compound  symmetry  system  theory  remark  mean electron mass [m_e]
SiWO₅  Pm  -  DFT (PBEsol)  -  4.87
LaScTa₂O₈  P2  -  r2SCAN meta-GGA  -  2.37
molybdenum(IV) sulfide  -  freestanding sheet  DFT (PBEsol)  -  0.45
elpasolite caesium silver antimony chloride  -  +3.6% shear deformation between [110] and [001]  TPSS  doubtful  0.36
cadmium metastannate  C2/m  under uniaxial strain of +1.2% in the [010] direction  TPSS  -  0.19
Al4P3As  Amm2  -  DFT-LDA  -  0.30
MgHfSi₂O₇  C2  biaxially strained by +2.4% in the (010) plane  DFT (PBE)  -  0.51
NaLaHf₂O₆  P4/mmm  -  r2SCAN meta-GGA  doubtful  1.19